First-principles data

1. SrMg2AuGa intermetallic (I4mm, No. 107): r²SCAN colour CIELAB (L*) 86, colour CIELAB (a*) 1, colour CIELAB (b*) 4, colour CIELAB (C*) 4
2. Ru2CaPN (Cmcm, No. 63): r²SCAN colour CIELAB (L*) 77, colour CIELAB (a*) 0.00, colour CIELAB (b*) -1, colour CIELAB (C*) 1
3. La3YAl4 intermetallic (P4/mmm, No. 123): r²SCAN colour CIELAB (L*) 82, colour CIELAB (a*) 4, colour CIELAB (b*) -4, colour CIELAB (C*) 5
4. Zr3Mo intermetallic (Imm2, No. 44): r²SCAN colour CIELAB (L*) 78, colour CIELAB (a*) 1, colour CIELAB (b*) -1, colour CIELAB (C*) 2